With B2GP-PLYP-D3(BJ)//ωB97X-D3(BJ), we obtain for gas-phase GeF(OH)₃ fragmentation yielding GeF(OH)₂ and OH (remark: not checked against measurements) a bond strength (BDE, 0 K) of 4.45 eV.

With scalar-relativistic Hartree-Fock, we obtain for an isolated neutral C–Ne atom pair (lowest electronic state found, spin-unrestricted) (remark: unlike r2SCAN's) an excess of α over β electrons at an interatomic distance of 0.3 Å of 4.

Calculations on a Ga atom (bonded to 4 O at 1.81 to 1.86 Å) in In-Ga-Zn oxide (amorphous, 1:1:2 metal atomic ratio) (defect-free, quenched sample 2) with LAK on r2SCAN geometries (remark: such values missed their lab check; a learned potential made the glass) yield a ⁷¹Ga NMR quadrupolar coupling parameter C_Q of 12.1 MHz.

With ωB97M-V//r2SCAN+rVV10, we obtain for HCOOH on the AlN(0001) surface with 3/4 ML NH₂ and 1/4 ML NH₃ on the top Al atoms (coverage 1.00 per nm², reacted: split into CHO2 (unbound) and H (on N), 1 O-H bond opened) (remark: not checked against measurements; the slab has an unscreened polarization field; other products may be lower) a ΔE_ads, reactive, from the gas phase (exothermic < 0) of -0.82 eV.